At the PBE level, orthorhombic TaNbO<sub>5</sub> in Pmc2<sub>1</sub> (+0.75% uniaxial strain along [010]) (remark: doubtful) shows a directionally averaged hole effective mass (harmonic mean) of 5.334 m_0.
At the GLLB-SC level, orthorhombic ordered Mg<sub>0.5</sub>Zn<sub>0.5</sub>S<sub>0.5</sub>Se<sub>0.5</sub> in Pmm2 shows a directionally averaged hole effective mass (harmonic mean) of 0.509 m_0.
At the r²SCAN+D3(BJ) level, monoclinic SnGeO<sub>3</sub> in C2/m shows a directionally averaged hole effective mass (harmonic mean) of 0.413 m_0.
According to GLLB-SC, orthorhombic ordered W<sub>0.25</sub>Mo<sub>0.75</sub>Se<sub>2</sub> in Pmm2 (-0.75% biaxial strain in the (010) plane) has a directionally averaged hole effective mass (harmonic mean) of 1.039 m_0.
According to vdW-DF-C09, cubic tungsten(VI) oxide in Pm-3m (-3% uniaxial strain along [110], other dimensions held) (remark: doubtful) has a directionally averaged hole effective mass (harmonic mean) of 1.610 m_0.
At the PBEsol level, tetragonal ordered GeZr<sub>0.5</sub>Ti<sub>0.5</sub>O<sub>3</sub> in P4mm shows a directionally averaged hole effective mass (harmonic mean) of 0.639 m_0.
At the PBE level, Mg3InGaO6 in R3m (remark: doubtful) shows a directionally averaged hole effective mass (harmonic mean) of 2.286 m_0.
According to LAK, monoclinic ordered Sn<sub>0.75</sub>Si<sub>0.25</sub>O<sub>2</sub> in P2/m has a directionally averaged hole effective mass (harmonic mean) of 1.657 m_0.
According to PBE, orthorhombic Y<sub>2</sub>In<sub>2</sub>AlN<sub>5</sub> in Imm2 (at 3 GPa) (remark: doubtful) has a directionally averaged hole effective mass (harmonic mean) of 0.561 m_0.
At the r2SCAN level, cubic Al<sub>3</sub>BN<sub>4</sub> in P-43m shows a directionally averaged hole effective mass (harmonic mean) of 0.754 m_0.
At the PBEsol level, tetragonal strontium lanthanum gallate in I4mm (+1% biaxial strain in the (110) plane) (remark: doubtful) shows a directionally averaged hole effective mass (harmonic mean) of 2.359 m_0.
At the PBEsol level, ZrHf2O6 in C222 (remark: doubtful) shows a directionally averaged hole effective mass (harmonic mean) of 2.046 m_0.
According to LDA, orthorhombic ordered Sn<sub>0.25</sub>Ge<sub>0.25</sub>Si<sub>0.5</sub>O<sub>2</sub> in Imm2 (+2% biaxial strain in the (010) plane) has a directionally averaged hole effective mass (harmonic mean) of 1.293 m_0.
At the GFN1-xTB (tight binding) level, WMoS2Se2 in Pm (+3% biaxial strain in the (001) plane, other dimensions held) shows a directionally averaged hole effective mass (harmonic mean) of 0.566 m_0, a strain-induced change in total energy of 19.23 meV/atom and an average of the two in-plane principal stresses (tension taken as positive) of 5.365 GPa.
At the PBEsol level, an ultrathin sheet of AgNbCl<sub>6</sub> shows a directionally averaged hole effective mass (harmonic mean) of 1.507 m_0.
According to WC, monoclinic Cs<sub>3</sub>GaP<sub>2</sub> in C2/c (remark: doubtful) has a directionally averaged hole effective mass (harmonic mean) of 2.092 m_0.
According to PBEsol+D3(BJ)-ATM, cubic thoria in Fm-3m has a directionally averaged hole effective mass (harmonic mean) of 1.169 m_0.
At the LAK level, rhombohedral Cd<sub>3</sub>Mg<sub>4</sub>S<sub>4</sub>Se<sub>3</sub> in R3m (+2.4% biaxial strain in the (11-20) plane) (remark: doubtful: the differences between the cells may be largely numerical noise or rounding) shows a directionally averaged hole effective mass (harmonic mean) of 0.546 m_0.
At the r2SCAN level, tetragonal HfGe<sub>5</sub>N<sub>8</sub> in I-4 shows a directionally averaged hole effective mass (harmonic mean) of 1.087 m_0.
According to PBE, rhombohedral ordered In<sub>1.5</sub>Al<sub>0.5</sub>O<sub>3</sub> in R32 (R3 order with 38% unlike pairs) (remark: doubtful) has a directionally averaged hole effective mass (harmonic mean) of 4.173 m_0.
At the GFN1-xTB (tight binding) level, GaB7N4P4 in Pmm2 shows a directionally averaged hole effective mass (harmonic mean) of 1.815 m_0.
At the PBE level, monoclinic ordered Pb<sub>3</sub>Hg<sub>0.5</sub>Zn<sub>0.5</sub>Se<sub>4</sub> in P2/m (remark: doubtful) shows a directionally averaged hole effective mass (harmonic mean) of 0.497 m_0.
At the PBE+D3(BJ) level, ZrPtS4 in P2/m shows a directionally averaged hole effective mass (harmonic mean) of 0.527 m_0, a polycrystalline shear modulus in the Voigt-Reuss-Hill approximation of 25.69 GPa, a Young's modulus E in the Hill approximation of 63.97 GPa and a Poisson's ratio ν<sub>H</sub> in the Hill approximation of 0.245.
According to r2SCAN, cubic Ba<sub>2</sub>BiTaO<sub>6</sub> in Fm-3m (+3% uniaxial strain along [111]) has a directionally averaged hole effective mass (harmonic mean) of 0.366 m_0, a strain-induced change in total energy of 4.617 meV/atom and an applied uniaxial stress (σ > 0 for tension) of 2.933 GPa.
According to PBEsol, monoclinic ordered ZnS<sub>0.75</sub>Se<sub>0.25</sub> in Pm has a directionally averaged hole effective mass (harmonic mean) of 0.367 m_0.
According to PBE, CdZnSSe in Pmm2 has a directionally averaged hole effective mass (harmonic mean) of 0.244 m_0.
According to PBEsol, orthorhombic W<sub>2</sub>MoO<sub>9</sub> in Cmmm (-1.2% uniaxial strain along [010]) (remark: doubtful: the gap is so narrow that the bands may be inverted) has a directionally averaged hole effective mass (harmonic mean) of 1.865 m_0.
According to PBEsol, monoclinic Ta<sub>3</sub>VO<sub>10</sub> in Pm has a directionally averaged hole effective mass (harmonic mean) of 3.093 m_0.
According to WC, monoclinic Zr<sub>3</sub>Si<sub>3</sub>N<sub>8</sub> in Pm (remark: doubtful) has a directionally averaged hole effective mass (harmonic mean) of 1.456 m_0.
According to r²SCAN+rVV10, orthorhombic tin(II) iodide in Pnma has a directionally averaged hole effective mass (harmonic mean) of 1.158 m_0.
According to LDA, rhombohedral BiIn<sub>3</sub>O<sub>6</sub> in R3 (-1% biaxial strain in the (0001) plane) has a directionally averaged hole effective mass (harmonic mean) of 2.173 m_0, a strain-induced change in total energy of 2.538 meV/atom and an average of the two in-plane principal stresses (tension taken as positive) of -2.955 GPa.
According to PBEsol, orthorhombic CaPbO<sub>2</sub> in Pmma has a directionally averaged hole effective mass (harmonic mean) of 0.323 m_0, a polycrystalline shear modulus in the Voigt-Reuss-Hill approximation of 19.83 GPa, a Young's modulus E in the Hill approximation of 54.01 GPa, a Poisson's ratio ν<sub>H</sub> in the Hill approximation of 0.362 and a longitudinal acoustic velocity (polycrystalline average) of 3.545 km s⁻¹.